Computed values

4H-silicon carbide, substitutional magnesium on the silicon site adjacent to substitutional titanium on the silicon site (Mg<sub>Si</sub>–Ti<sub>Si</sub>), 4H polytype, charge 0, spin 1, on the quasi-cubic site of Si and the quasi-cubic site of Si, about C1 symmetry, nucleus: Ti with 4 C at 1.91 to 2.03 Å, part of the defect, 4.98 Å from the atom with the most spin by r2SCAN on HSE06 geometries (remark: transition-metal guests' couplings missed their lab check; the ground state is unsure; the orbital term is left out, and may be large; in a test radical the isotropic part was over 25% off the all-electron value) -> dipolar hyperfine constant T for ⁴⁷Ti (A∥ = a<sub>iso</sub> + 2T) 0.25 MHz